[LDA] h-magnesium monoxide in P6_3/mmc, (11-20) surface, 8.8 Å film (remark: doubtful: it includes the strain energy of another functional's geometry): surface formation energy = 1.5 J/m² [experiment: MgO (Fm-3m): mean surface energy = 1 J/m² (298 K)]
[SevenNet-0 (machine-learned potential)] C49 zirconium disilicide, (001) surface, 5.5 Å film: surface formation energy = 1.7 J/m²
[LDA] yttrium(III) phosphide (YP) in Fm-3m, (001) surface, 8.4 Å film: surface formation energy = 0.9 J/m²
[MACE-MPA-0 (machine-learned potential)] diniobium pentoxide (Nb2O5) in Pmmn, (010) surface, 6.5 Å film: surface formation energy = 0.7 J/m²